CsLu7S11 (Cmce) was studied in r2SCAN+rVV10, where its cohesive energy equals 5.83 eV per atom.
When EuSe (Fm-3m) is measured, the cohesive energy is 861.8 kJ/mol (atomisation enthalpy at 298.15 K, weighted average of three measurements, Knudsen effusion mass spectrometry). Within r2SCAN meta-GGA, rock-salt EuSe (Fm$\bar{3}$m) is found to have a cohesive energy of 4.69 eV per atom.
Within r2SCAN meta-GGA, B$_6$P (R$\bar{3}$m) is found to have a cohesive energy of 6.12 eV per atom.
Within diffusion Monte Carlo, KBO$_2$ (R$\bar{3}$c) (structure relaxed at the r²SCAN level) is found to have a cohesive energy of 5.65 eV per atom.
CeRhAs (Pnma) was studied in r2SCAN meta-GGA, where its cohesive energy equals 5.35 eV per atom.
Within r2SCAN meta-GGA, orthorhombic ZnAs is found to have a cohesive energy of 2.37 eV per atom.
Within r2SCAN+rVV10, D024 HfPd$_3$ is found to have a cohesive energy of 5.90 eV per atom.
Ru$_2$Si$_3$ (Pbcn) (structure relaxed at the r²SCAN level) was studied in diffusion Monte Carlo, where its cohesive energy equals 5.84 eV per atom.
HfRh (Pm$\bar{3}$m) was studied in r2SCAN meta-GGA, where its cohesive energy equals 6.82 eV per atom.
Fe$_4$O$_5$ (Cmcm) was studied in r2SCAN meta-GGA, where its cohesive energy equals 5.15 eV per atom.
Within r2SCAN meta-GGA, Rb$_2$CuCl$_4$ (Cmce) is found to have a cohesive energy of 3.15 eV per atom.
In experiments on Sb2O5 (C2/c), the cohesive energy is 4.2 eV per atom. Sb$_2$O$_5$ (C2/c) (structure relaxed at the r²SCAN level) was studied in diffusion Monte Carlo, where its cohesive energy equals 4.30 eV per atom.
Within r2SCAN meta-GGA, V$_2$C (Pbcn) is found to have a cohesive energy of 6.20 eV per atom.
SrB6 (Pm-3m) was studied in r2SCAN meta-GGA, where its cohesive energy equals 6.07 eV per atom.
LaTi$_2$Al$_{20}$ (Fd$\bar{3}$m) was studied in r2SCAN meta-GGA, where its cohesive energy equals 3.95 eV per atom.
olivine LiMnPO$_4$ was studied in r2SCAN+rVV10, where its cohesive energy equals 5.33 eV per atom.